InGaZnO$_4$ with an amorphous structure, O atom (bonded to 1 In, 1 Ga and 2 Zn; 2.74 Å from the defect) at an O vacancy holding one H (charge +1; as H on metal; the missing O was bonded to 2 Ga and 2 Zn; nearest metals Zn at 1.7 Å, Ga at 1.7 Å, Ga at 2.3 Å, Zn at 2.6 Å and Zn at 3.6 Å) by LAK on r2SCAN geometries (remark: such values missed their lab check; a learned potential made the glass; the sign means little, as η is near 1) -> nuclear quadrupole coupling constant C_Q of ¹⁷O 2.20 MHz